Calculations on Na2SnCl6 (Fm-3m) with r2SCAN meta-GGA yield a mass density of 2.651 g cm⁻³, an average nearest-neighbor distance ⟨dNN⟩ of 2.662 angstrom, a lattice parameter along the a axis of 9.815 angstrom and a mean distance d_avg of the 12 nearest atoms from the Na site of 3.470 angstrom. Calculations on tetragonal CHN (No. 107) (P = 0.5 GPa) with vdW-DF-cx yield a volume per atom of 12 Å³/atom. Calculations on Sc2PbSb (No. 63) with MACE-MPA-0 (machine-learned potential) yield a volume per atom of 26 Å³/atom. With r2SCAN meta-GGA, we obtain for HfZr2N2 (Immm) a density of states within about 0.2 eV of the Fermi energy of 0.454 states/eV per atom, a Hill-averaged shear modulus GH of 102.8 GPa, a modulus of elasticity (Hill average) of 263.4 GPa, a ν_VRH of 0.280, a longitudinal acoustic velocity (polycrystalline average) of 6.131 km/s and a transverse acoustic velocity vT in polycrystalline form of 3.387 km/s. Calculations on KAgO2 (No. 47) ((001) in-plane biaxial strain of -2%) with SCAN yield an electron effective mass m* of 0.75 m_0. Calculations on LaY2Co4Ga2 (No. 12) (+0.75% [001] uniaxial strain) with PET-OMat-S (machine-learned potential) yield a volume per atom of 18 Å³/atom. Calculations on Ru3Al2Si (No. 65) (+4.5% biaxial strain parallel to (100), zero out-of-plane strain) with r2SCAN meta-GGA yield an average nearest-neighbor distance ⟨dNN⟩ of 2.593 angstrom, a shortest bond length from Si to its first coordination sphere of 2.583 angstrom and a d_max from Si to its first coordination shell of 2.600 angstrom. With HSE06+D3, we obtain for Kr (No. 194) (P = 4 GPa) a relative change in volume ΔV/V0 of -39.72 %. With MVS, we obtain for Tl2InBr4Cl (I4mm) an electron effective mass m* of 0.66 m_0. Calculations on Fe2Pd5 (No. 15) with DFT (PBEsol) yield a lattice parameter along the a axis of 12.04 angstrom, a b of 4.640 angstrom, a length of lattice vector c of 6.989 angstrom, a mass density of 10.98 g cm⁻³, an average nearest-neighbor distance ⟨dNN⟩ of 2.619 angstrom and an angle β between the conventional lattice vectors a and c of 94.11 °. With DFT-LDA, we obtain for SrPbF6 (No. 148) a calculated bandgap energy of 2.3 eV. Calculations on Ga2Sb2Se3Te3 (No. 10) with rVV10 yield a density of states within about 0.2 eV of the Fermi energy of 0.438 states/eV per atom, a Hill-averaged shear modulus GH of 12.47 GPa, a modulus of elasticity (Hill average) of 33.57 GPa and a ν_VRH of 0.347. Calculations on Cd4SnSTe4 (No. 166) with HSE06 hybrid DFT yield a calculated bandgap energy of 0.0 eV. Calculations on COSe (No. 160) with vdW-DF2 yield a volume per atom of 24 Å³/atom. Calculations on Mg2NiAg (No. 225) with r2SCAN meta-GGA yield a K0 of 82 GPa. With r2SCAN meta-GGA, we obtain for HgZn5S4Te2 (No. 146) a calculated lowest direct bandgap of 1.035 eV. Calculations on CuInSiTe4 (No. 82) with PBEsol+D3(BJ) yield an elastic stiffness coefficient c33 of 49.12 GPa, an elastic stiffness coefficient c44 of 29.43 GPa, a ν_VRH of 0.307, a longitudinal acoustic velocity (polycrystalline average) of 3.283 km/s, a transverse acoustic velocity vT in polycrystalline form of 1.733 km/s and an elastic Debye temperature θD of 187.1 K. With DFT (PBEsol), we obtain for LuMnRh2 (No. 47) (with the lattice vectors of TiMnRh2) an average nearest-neighbor distance ⟨dNN⟩ of 2.639 angstrom and a mean distance d_avg of the 12 nearest atoms from the Lu site of 2.703 angstrom. Calculations on Y2Ni2Al (No. 71) with MACE-MPA-0 (machine-learned potential) yield a volume per atom of 19 Å³/atom. Calculations on ZnGeSe3 (No. 148) with HSE06 hybrid DFT yield a mass density of 5.105 g cm⁻³, an average nearest-neighbor distance ⟨dNN⟩ of 2.423 angstrom, a lattice parameter along the a axis of 6.440 angstrom, a length of lattice vector c of 20.37 angstrom and a mean distance d_avg of the 3 nearest atoms from the Se site of 2.498 angstrom. Calculations on LaCrCl2F4 (No. 139) (ferromagnetic (101) sheets with alternating magnetization) with PBE0 yield a magnetic moment of 0.0 μB/atom. With r2SCAN meta-GGA, we obtain for FeCo8 (I4/mmm) (+2% uniaxial strain along [110], other dimensions held) a density of states within about 0.2 eV of the Fermi energy of 0.675 states/eV per atom, a spin polarisation near the Fermi level of -62.11 % and a largest atomic spin magnetic moment of 2.904 μB. With HSE06 hybrid DFT, we obtain for BaHfAsPO8 (No. 8) ((100) in-plane biaxial strain of +1.6%) a calculated lowest direct bandgap of 6.440 eV, an elastic strain energy of 3.223 meV per atom and an average in-plane stress (tensile positive) of 2.284 GPa. Calculations on C4F6 (No. 166) with DFT-LDA yield a calculated bandgap energy of 6.0 eV. Calculations on Ga4Al3Sb4As3 (No. 44) with HSE06 hybrid DFT yield a calculated lowest direct bandgap of 1.136 eV and a hole effective mass (harmonic mean over directions) of 0.162 m_0. With r2SCAN meta-GGA, we obtain for Au2InBi2 (No. 194) (P = 2 GPa) a relative change in volume ΔV/V0 of -2.502 %. Calculations on Ba2Ir3O8 (No. 12) with r2SCAN meta-GGA yield a volume per atom of 15 Å³/atom. With HSE06 hybrid DFT, we obtain for Au7Pt2 (P-31m) a heat of formation of 0.0 eV per atom. With GW (G0W0 from r2SCAN), we obtain for C14H24Sn2 (No. 12) a calculated lowest direct bandgap of 7.515 eV. With SG4, we obtain for Ca2InGaN2 (No. 99) a density of states within about 0.2 eV of the Fermi energy of 0.140 states/eV per atom. With PBEsol+DMFT, we obtain for GeCu3O4 (No. 7) (with the lattice vectors of SnCu3O4) a largest local d moment surviving at long times in the paramagnet of 0.012 μB, a largest instantaneous d-shell magnetic moment of 0.260 μB and a quasiparticle mass renormalization of 1.000. Calculations on Pb2ZrO2Se2 (No. 139) (+2% [110] uniaxial strain) with SOGGA yield an electron effective mass m* of 0.24 m_0.